## parallel-stacked bilayer InSe halfway between the AbbA BccB and AbbA CaaC stackings, under +2% biaxial strain, stacking listed bottom to top, anions in uppercase
HSE06-D3(BJ) on r²SCAN+rVV10 geometries results
remark: not checked against measurements; sensitive to the layer spacing, which this method didn't relax
relative energy with respect to AbbA BccB stacking: 32.76 meV per unit cell

## a parallel bilayer of GaSe-type AlTe on InSe with its upper layer shifted 7/12 of the cell's long diagonal from AbbA AbbA stacking, sites lettered from the bottom, anions in capitals, strained to a common lattice, AbbA BccB is at 1/3
r²SCAN+rVV10 results
remark: not checked against measurements
relative energy with respect to AbbA BccB stacking: 11.63 meV per unit cell
interlayer separation measured between the facing planes of atoms: 3.427 angstrom
potential step ΔV (upper minus lower vacuum): 109.4 mV